Calculations on Cl10Cs4OOs2 [Pbca] with hybrid DFT (HSE06) yield a calculated Eg^dir of 1.84 eV, a calculated band-gap energy (incl. SOC) of 1.25 eV and a calculated SOC-corrected minimum direct gap of 1.25 eV.